First-principles data

formula	space group	system	method	substitution energy [eV]
ordered Mg0.5Zn0.5O	No. 26	F_O (next to 3 Mg and 1 Zn), substitution level 1/16	PBEsol	0.44